Calculated properties

At the r²SCAN level, Ge (space group #227) (in biaxial tension in (111), equal strains in the plane, free along its normal) shows a Ge–Ge bond length (most elongated bond, biaxial strain ε = 22%) of 2.889 Å and a Ge–Ge bond length (most elongated bond, biaxial strain ε = 24%) of 2.929 Å.